First-principles data

DFT (r2SCAN) predicts that La3Cu4P4F2 (#139) (remark: metallic, and in good metals electrons carry most of the heat) has a K/G of 2.09, a longitudinal wave speed c_L of 5.27 km/s, a transverse speed of sound of 2.85 km/s, an average sound velocity of 3.18 km/s, a Debye temperature θ_D of 370 K and a κ_L,min of 0.93 W/(m·K).
DFT (r2SCAN) gives NaTlTiF6 (#149) an enthalpy of formation of -3.21 eV atom⁻¹.
DFT (r2SCAN) predicts that BaNiRhAs2 (I-4m2) has a mean net atomic charge of Ba from Bader analysis of 1.32 e, a mean net atomic charge of Ni from Bader analysis of 0.10 e, a mean net atomic charge of Rh from Bader analysis of -0.33 e and a mean net atomic charge of As from Bader analysis of -0.54 e.
r2SCAN+rVV10 predicts that Cu6TaNbTe8 (#115) has a mean atoms-in-molecules (AIM) basin volume for Cu of 15.9 Å^3, a mean atoms-in-molecules (AIM) basin volume for Ta of 16.3 Å^3, a mean atoms-in-molecules (AIM) basin volume for Nb of 15.8 Å^3 and a mean atoms-in-molecules (AIM) basin volume for Te of 35.4 Å^3.
DFT (r2SCAN) predicts that LaIrGeP (#129) has a lanthanum 5d density of states at the Fermi energy per eV per lanthanum atom of 0.33, a lanthanum 4f density of states at the Fermi energy per eV per lanthanum atom of 0.085, an iridium 5d density of states at the Fermi energy per eV per iridium atom of 0.34, a germanium 4s density of states at the Fermi energy per eV per germanium atom of 0.081, a germanium 4p density of states at the Fermi energy per eV per germanium atom of 0.15 and a phosphorus 3p density of states at the Fermi energy per eV per phosphorus atom of 0.26.
DFT (r2SCAN) predicts that ZrPdGa2 (#123) has a λ_dip (reflectance) of 490 nm and a R at the reflectance dip of 42 %.
DFT (r2SCAN) predicts that Sc10RuZn3 (P63/mmc) has an average volume per atom of 21.1 Å^3/atom.
DFT (r2SCAN) predicts that Tm5Ir4Si10 (#127) has a Drude plasma frequency of 2.91 eV, a root-mean-square Fermi velocity of 4.03 ×10⁵ m/s, a resistivity–mean free path product (ρλ) of 25.0 ×10⁻¹⁶ Ω m², a lowest plasma frequency ω_p of 1.97 eV, a plasma frequency along the direction where it is highest of 4.20 eV and a resistivity–mean free path product along the best axis of 12.8 ×10⁻¹⁶ Ω m².
DFT (r2SCAN) gives Ba2Au5Ga3 (#115) a mean net atomic charge of Ba from Bader analysis of 1.36 e, a mean net atomic charge of Au from Bader analysis of -0.59 e and a mean net atomic charge of Ga from Bader analysis of 0.07 e.
DFT (r2SCAN) predicts that Sr3YAl8 (#160) has a mean net atomic charge of Sr from Bader analysis of 1.19 e, a mean net atomic charge of Y from Bader analysis of 1.44 e and a mean net atomic charge of Al from Bader analysis of -0.63 e.
r2SCAN+rVV10 shifted to the HSE06 gap predicts that Rb2MnSe2 (#72) has a refractive index along the a axis at 589 nm of 2.08, a refractive index for 589 nm light polarised parallel to the b-axis of 2.08 and a refractive index for 589 nm light polarised parallel to the c-axis of 2.20.
DFT (r2SCAN) gives Ac2(CN2)Se2 (#12) a hole eff. mass (2° from bc-plane normal) of 0.63 m0, a b-axis hole effective mass of 1.5 m0 and a m_h* (2° from c) of 5.2 m0.
r2SCAN+rVV10 gives BaRhSb (#14) a worst-axis ρ_0λ of 90.9 ×10⁻¹⁶ Ω m².
DFT (r2SCAN) predicts that CaPd4P2 (#65) has a B_0 of 134 GPa.
r2SCAN+rVV10 gives Y3GaS (Cmcm) (remark: metallic, and in good metals electrons carry most of the heat) a K/G of 1.89, a longitudinal wave speed c_L of 5.02 km/s, a transverse speed of sound of 2.79 km/s, an average sound velocity of 3.11 km/s, a Debye temperature θ_D of 317 K and a κ_L,min of 0.69 W/(m·K).
r2SCAN+U shifted to the HSE06 gap gives antifluorite Li6CoO4 a refractive index for 589 nm light polarised normal to the c axis of 1.75 and a refractive index for 589 nm light polarised parallel to the c-axis of 1.72.